Q: What does optB86b-vdW give for Sc3Rh3FeCo2Cd3 [Imm2] (remark: doubtful: it includes the strain energy of another functional's geometry)?
A: The energy of mixing from ScRhFeCd and ScRhCoCd in the F-43m structure is -7.617 meV/atom.